formula	space group	system	functional	remark	result
C6H5BrN2	#2	under 4 GPa pressure	HISS+SOC	doubtful	hole mass (harmonic mean over directions) 4.936 m_e
Ru2Si	#194	-	GGA-PBEsol	-	volume 13 Å³ per atom
W3GaC2	#194	-	PET-OMAD-S (machine-learned potential)	-	bulk modulus 239 GPa
C34H16	P21/c	-1.5% biaxial strain in the (001) plane	SCAN+rVV10	-	mean electron effective mass 1.28 electron masses